DFT results

## SnGe3Si2N8 (space group Pm)
DFT (PBEsol) results
E$_{f}$: -0.39 eV/atom

## chalcopyrite CuGaTe2 (space group I-42d), +1.6% biaxial strain in the (001) plane
DFT (PBE) results
lowest zone-center optical phonon frequency (negative if imaginary): 56.29 cm^-1

## half-Heusler HfNiSi, under uniaxial strain of +2.25% in the [001] direction
SCAN results
lowest zone-center optical phonon frequency (negative if imaginary): 234.8 cm^-1

## Sn$_{2}$SSe (space group P2$_{1}$/c, No. 14)
HSE06@PBE results
remark: doubtful
calculated bandgap energy: 1.18 eV